Calculated properties

Crystal	Space group	Method	Remark	Mixing energy relative to CsRb₃I₂Br₂ and CsK₃I₂Br₂ in the I4/mmm structure [meV per atom]
tetragonal ordered Cs₀.₂₅K₀.₂₅Rb₀.₅I₀.₅Br₀.₅	I-4m2	MS2	doubtful: it includes the strain energy of another functional's geometry	3.137